First-principles data

* cubic CuTe in Fm$\bar{3}$m, no. 225: rev-vdW-DF2 computed bandgap energy 0.00 eV
* monoclinic AlTaO$_4$ in C2/c, no. 15: DFT (PBEsol) computed bandgap energy 3.30 eV